Simulation summary

1. Suzuki-type Na6CdCl8, neutral vacancy on the Na sublattice, 30-atom cell: vdW-DF (remark: doubtful) net spin magnetization integrated over the cell 1 μ_B
2. Zn6S2SeTe3 in P3m1, neutral vacancy on the Zn sublattice (site 3 of 6), 36-atom cell: rSCAN (remark: doubtful: the moment doesn't fit the electron count, so bands are partly filled on this k-mesh) net spin magnetization integrated over the cell 0.726 μ_B, maximum local spin moment 0.071 μ_B
3. K2Sb2Al2O7 in P-3m1, Si on the Sb site, 1 in 4: DFT-r2SCAN net spin magnetization integrated over the cell 1 μ_B, maximum local spin moment 0.087 μ_B
4. InBF4 in Pnma, neutral F vacancy (site 1 of 3), 24-atom cell: DFT-PBE net spin magnetization integrated over the cell 1 μ_B, maximum local spin moment 0.099 μ_B
5. Mg2GeSiO6 in R3, neutral Mg-on-Ge antisite, 40-atom cell: DFT-PBEsol net spin magnetization integrated over the cell 1.999 μ_B, maximum local spin moment 0.159 μ_B
6. CdSbS2Br in C2/m, Si on the Sb site, 25% Si: PBE+D3(BJ) net spin magnetization integrated over the cell 1 μ_B, maximum local spin moment 0.530 μ_B
7. KBr in Pm-3m, Te substituting for Br, 1 in 16: DFT (LDA) net spin magnetization integrated over the cell 1 μ_B, maximum local spin moment 0.808 μ_B
8. NaLiTa2O6 in R3, Ti on the Ta site (site 2 of 2), 1 in 8: DFT-PBE (remark: doubtful) net spin magnetization integrated over the cell 0.999 μ_B
9. tetragonal scheelite BiVO4, neutral vacancy on the O sublattice, 24-atom cell: MS2 net spin magnetization integrated over the cell 2 μ_B, maximum local spin moment 0.900 μ_B
10. RbAu in Pm-3m, Zn on the Au site, 1 in 16: RPBE+D3 (remark: doubtful) net spin magnetization integrated over the cell 0.141 μ_B, maximum local spin moment 0.007 μ_B
11. Cd2Zn3S4Se in R3m, As on the S site (site 1 of 4), 6.25% As: DFT-r2SCAN (remark: doubtful: the moment doesn't fit the electron count, so bands are partly filled on this k-mesh) net spin magnetization integrated over the cell 0.778 μ_B, maximum local spin moment 0.202 μ_B
12. B2AsSb in P-4m2, neutral vacancy on the Sb sublattice, 32-atom cell: PW91 net spin magnetization integrated over the cell 0.928 μ_B, maximum local spin moment 0.066 μ_B
13. CdZnO2 in Pmm2, neutral Cd vacancy, under +1% of biaxial strain in the (100) plane (on the ordered crystal's own axes), 32-atom cell: DFT-PBEsol (remark: doubtful: the moment doesn't fit the electron count, so bands are partly filled on this k-mesh) net spin magnetization integrated over the cell 1.896 μ_B, maximum local spin moment 0.244 μ_B
14. Mg2TiGeO6 in R3, Li substituting for Mg (site 1 of 2), 1 in 8: vdW-DF-C09 (remark: doubtful) net spin magnetization integrated over the cell 0.946 μ_B, maximum local spin moment 0.092 μ_B
15. FeOF in Pmn2_1, neutral vacancy on the Fe sublattice, 24-atom cell: PW91 net spin magnetization integrated over the cell 1.948 μ_B, maximum local spin moment 3.339 μ_B
16. β-Si3N4, neutral vacancy on the N sublattice (site 2 of 2), 28-atom cell: PBE+D3 net spin magnetization integrated over the cell 1 μ_B, maximum local spin moment 0.268 μ_B
17. InGaSSe, Zn on the Ga site in a sheet, 1 in 9: DFT-PBE net spin magnetization integrated over the cell 1 μ_B, maximum local spin moment 0.097 μ_B
18. WSSe in P3m1, P on the Se site (site 2 of 4), 1 in 12: DFT-PBE (remark: doubtful) net spin magnetization integrated over the cell 0.000 μ_B, maximum local spin moment 0.000 μ_B
19. Al4P3As in Pm, neutral Al-on-P antisite (site 1 of 3), 32-atom cell: DFT-PBEsol net spin magnetization integrated over the cell 1.994 μ_B, maximum local spin moment 0.164 μ_B
20. MnBi2Te4, Al on the Mn site in a sheet, 1 in 4: DFT-PBE (remark: doubtful: the moment doesn't fit the electron count, so bands are partly filled on this k-mesh) net spin magnetization integrated over the cell 14.22 μ_B, maximum local spin moment 4.054 μ_B
21. SiO2 in P1, P on the O site (site 1 of 8), 1 in 16: DFT-PBE net spin magnetization integrated over the cell 1 μ_B, maximum local spin moment 0.370 μ_B
22. GeSi3O8 in P2/m, neutral Ge vacancy, 48-atom cell: DFT (LDA) (remark: doubtful: the moment doesn't fit the electron count, so bands are partly filled on this k-mesh) net spin magnetization integrated over the cell 2.477 μ_B, maximum local spin moment 0.258 μ_B
23. ScAl3N4 in Pmm2, neutral Sc vacancy, 32-atom cell: DFT-PBE net spin magnetization integrated over the cell 3.001 μ_B
24. wurtzite InN in P63mc, neutral In vacancy, 36-atom cell: DFT-PBEsol net spin magnetization integrated over the cell 2.968 μ_B, maximum local spin moment 0.431 μ_B